Simulation summary

[N12] Ir2SOCl2 (Pm) (remark: doubtful: it includes the strain energy of another functional's geometry): enthalpy of mixing ΔH_mix from the P3m1 end members IrSCl and IrOCl = -2.775 meV per atom
[r²SCAN] Mg₅SrTe₆ (C2/m): volume = 28.2 Å³/atom
[rVV10] MnTiTe₄ (P-3m1): net spin moment = 0.46 Bohr magnetons per atom
[r²SCAN] RuNdSi₃ (I4mm): volume = 17.5 Å³/atom
[HSE] Ni₂B (dinickel boride) (I4/mcm), at a pressure of 3 GPa: lowest ω_opt(Γ) (< 0 if imaginary) = 143.5 cm^-1
[vdW-DF2] CuScHf (P4/nmm): N(E) within ~0.2 eV of EF = 1.310 states/eV per atom
[r²SCAN] Ru₂V (Immm), +1.6% (100) biaxial strain (remark: without LO-TO splitting): ω_max(Γ) = 227 cm^-1
[OFR2] Ca2AuCu (Amm2): N(E) within ~0.2 eV of EF = 0.540 states/eV per atom, average Fermi velocity = 5.177 10⁵ m/s
[optB88-vdW] IrKTe₂ (P-3m1): formation energy = -0.49 eV/atom
[PET-MAD-S 1.6 (machine-learned potential)] Cs₃Fr₃H₂Br₄ (C2/m): formation energy = -1.42 eV/atom
[DD-r2SCANH] CsHO (Cmc2₁): theoretical minimum direct band gap = 7.494 eV
[GGA-PBEsol] AuGeTe₄ (C2/m), +2.4% (010) biaxial strain: strain perpendicular to the (010) plane = -2.472 %
[GGA-PBEsol] ZnSiN2 (I-42d) (remark: without LO-TO splitting): ω_max(Γ) = 884 cm^-1
[GGA-PBEsol] BiBa (C2/m): volume = 40.3 Å³/atom
[GGA-PBEsol] TiTlCsCl₅Br (Imm2): average high-frequency dielectric constant = 4.041, orientationally averaged refractive index in the long-wavelength limit = 2.010
[r2SCAN50] AlIrMnTa (F-43m): theoretical minimum direct band gap = 4.032 eV